First-principles data

At the HSE06 ΔSCF level, a C atom (bonded to 1 Cl at 1.77 Å and 3 Si at 1.87 to 1.88 Å; bonded to the added Cl; 1.0 Å into the 4H-SiC from the interface at the C face (000-1) of 4H-SiC) at a C dangling bond (backed by three Si) with added Cl (charge 0; 0.1 Å into the 4H-SiC from the interface at the C face (000-1) of 4H-SiC) in a stack of SiO<sub>2</sub>/4H-SiC (polar faces) (remark: atoms' shifts narrowly missed their lab check; one small model of the interface) shows a C 1s binding energy shift with respect to the same atom without the defect of 1.19 eV.
According to HSE06 ΔSCF on r2SCAN+rVV10 geometries, a C atom (bonded to 3 H and In, and to Hf of the surface) of intact adsorbed InMe3 on clean monoclinic HfO<sub>2</sub>(001) surface (surface coverage 0.95 nm⁻²) (remark: not checked against measurements; the surface is metastable, as it has a lower form) has a shift in carbon 1s binding energy from that of carbon bonded to 3 H and In in trimethylindium vapour of -0.38 eV.
According to r2SCAN ΔSCF on r2SCAN+rVV10 geometries, a C atom (bonded to 3 H and N; one of 4 alike) of intact adsorbed SiMe2(NMe2)2 on bare W(110) surface (surface coverage 0.88 nm⁻²) (remark: not checked against measurements; at best metastable, as a reacted form is lower) has an E<sub>B</sub>(C 1s) + Φ(adsorbate-free surface) − E<sub>B</sub>(C 1s, C bonded to 3 H and N in SiMe2(NMe2)2 gas) of -0.17 eV.
According to HSE06 ΔSCF on r2SCAN+rVV10 geometries, a C atom (in a molecule with no bond to the surface; bonded to 2 H, N and C; one of 2 alike) of intact adsorbed HNEt2 on (101) surface of α-cristobalite SiO<sub>2</sub> with a single-silanol density of 4.9 nm⁻² (surface coverage 0.61 nm⁻²) (remark: not checked against measurements; at best metastable, as a reacted form is lower) has a core-level C 1s binding-energy shift (relative to C bonded to 2 H, N and C in gaseous HNEt2) of 0.19 eV.
According to HSE06 ΔSCF on r2SCAN+rVV10 geometries, a C atom (bonded to 3 H and C; C-C 1.54 Å; one of 3 alike) of intact adsorbed W(NtBu)2(NMe2)2 on β-Si<sub>3</sub>N<sub>4</sub> (0001) surface without adsorbates (surface coverage 0.67 nm⁻²) (remark: not checked against measurements; the surface is metastable, as it has a lower form; partly dissociated, with a bond stretched by over 18%) has a core-level C 1s binding-energy shift (relative to C bonded to 3 H and C in gaseous W(NtBu)2(NMe2)2) of 1.15 eV.
At the RPBE ΔSCF on r2SCAN+rVV10 geometries level, a C atom (bonded to 2 H, N and C; C-N 1.46 Å, C-C 1.53 Å; one of 3 alike) of intact adsorbed Hf(NEtMe)4 on 0.25 ML O(hcp)/Ru(0001)-(2×2) (surface coverage 0.57 nm⁻²) (remark: not checked against measurements; the hole is probably overscreened in this small cell; a charge-transfer final state, so the main line may lie higher) shows a core-level C 1s binding-energy shift (relative to C bonded to 2 H, N and C in gaseous Hf(NEtMe)4, after adding the adsorbate-free surface's work function) of 0.40 eV.
According to r2SCAN ΔSCF on r2SCAN+rVV10 geometries, a C atom (bonded to 3 H and N; C-N 1.44 Å; one of 7 alike) of intact adsorbed Sn(NMe2)4 on adsorbate-free cubic-phase TaN(100) with structural distortion (surface coverage 0.65 nm⁻²) (remark: not checked against measurements; the thin slab distorts; the surface is metastable, as it has a lower form; the slab is probably too thin, so it may be 0.4 eV off; at best metastable, as a reacted form is lower) has a C 1s BE shift vs. C bonded to 3 H and N in Sn(NMe2)4(g) (WF of adsorbate-free surface added) of -1.29 eV, a C 1s initial-state CLS (vs. C bonded to 3 H and N in gas-phase TDMASn, adsorbate-free surface work function added) of 1.03 eV and a final-state (screening) part of the C 1s shift (relative to C bonded to 3 H and N in gaseous Sn(NMe2)4, after adding the adsorbate-free surface's work function) of -2.32 eV.
According to r2SCAN ΔSCF on r2SCAN+rVV10 geometries, a C atom (in C4H10Ga; bonded to 2 H, C and Ga; one of 2 alike) of the adsorbed product of the step O-H* + GaEt3 → O-GaEt2* + C2H6 on hydroxylated α-Al<sub>2</sub>O<sub>3</sub>(0001) (15.3 bridging OH/nm²) (surface coverage 0.73 nm⁻²) (remark: not checked against measurements; the product may have lower forms) has a core-level C 1s binding-energy shift relative to C bonded to 2 H, C and Ga in gaseous GaEt3 of -1.33 eV and an initial-state C 1s shift relative to C bonded to 2 H, C and Ga in triethylgallium vapour of -0.51 eV.